Simulation summary

PtSiS [Pca21, No. 29]
functional: OFR2
cell volume per atom: 16.2 Å3/atom

SnPtTe4 [P2/m, No. 10]
functional: PET-OMAD-S (machine-learned potential)
K0: 58 GPa

CaH2 (calcium hydride) [Fm-3m, No. 225]
functional: DFT-PBEsol
Hill shear modulus: 32.72 GPa
Young's modulus E in the Hill approximation: 79.48 GPa
energy relative to the Pnma phase: 46.23 meV per atom
ν (Hill average): 0.215
aggregate compressional wave velocity VP: 7.058 km s⁻¹
vt (polycrystal): 4.254 km s⁻¹

HfTiSe4 [P2/m, No. 10], -1% biaxial strain parallel to (100)
functional: TM
density of states within about 0.2 eV of the Fermi energy: 0.160 states/eV per atom